First-principles data

Calculations on a Si atom (in SiH2; bonded to 2 H, and to Co and 2 Si of the surface) of reacted SiH2I2 (split into SiH2 (on Co and Si) and 2 × I (on Co and Si)) on clean Si-Co-Si trilayer-terminated CoSi2(111) (adsorbed at an areal density of 0.91/nm²) with RPBE ΔSCF on r2SCAN+rVV10 geometries (remark: not checked against measurements; other products may be lower) yield a core-level Si 2p3/2 binding-energy shift (relative to Si bonded to 2 H and 2 I in gaseous SiH2I2, after adding the adsorbate-free surface's work function) of -3.29 eV.